Calculated properties

| crystal | system | method | result |
|---|---|---|---|
| the first transition state in the aqueous cleavage of the Si-O bond of Si(CH2CH2CF3)(OH)2-OSiH3 (a cluster model of a low-k film or a silane's monolayer) by HF2⁻ | 3 further explicit waters, etchant at 1 mol/L, associative path; at this point: Si-F forms | ωB97M-V/SMD//B3LYP-D4 | WBI(Si–O_leaving) 0.60; central Si atomic charge (IAO) 1.81 e; net atomic charge of the leaving O from IAO population analysis -1.02 e; Wiberg bond order of the Si–F bond being formed 0.25 |
| the first transition state in the aqueous cleavage of the Si-O bond of Si(CH=CH2)(CH3)2-OSiH3 (a cluster model of a silylated oxide or low-k film) by water (helped by H3PO4) | 3 further explicit waters, etchant at 1 mol/L, associative path; at this point: Si-O forms and 2 H transfers | ωB97M-V/SMD//B3LYP-D4 | WBI(Si–O_leaving) 0.46; central Si atomic charge (IAO) 1.49 e; net atomic charge of the leaving O from IAO population analysis -0.86 e; Wiberg bond order of the Si–O bond being formed 0.20 |
| first transition state in the aqueous cleavage of the Si-O bond of Si(CH2CH2CF3)(CH3)2-OSiH3 (a cluster model of a silylated oxide or low-k film) by HF2⁻ | 3 further explicit waters, etchant at 1 mol/L, associative path; at this point: Si-F forms and 2 H transfers | ωB97M-V/SMD//B3LYP-D4 | WBI(Si–O_leaving) 0.54; central Si atomic charge (IAO) 1.53 e; net atomic charge of the leaving O from IAO population analysis -1.01 e; Wiberg bond order of the Si–F bond being formed 0.21 |
| first intermediate in the aqueous cleavage of the Si-O bond of Si(NH2)2(OH)-OSiH3 (a cluster model of silicon oxynitride) by HF with HCl | 3 further explicit waters, etchant at 1 mol/L, its parts already together, associative path; at this point: adduct | ωB97M-V/SMD//B3LYP-D4 | WBI(Si–O_leaving) 0.69; central Si atomic charge (IAO) 1.87 e; net atomic charge of the leaving O from IAO population analysis -1.02 e; Wiberg bond order of the new Si–F bond 0.50 |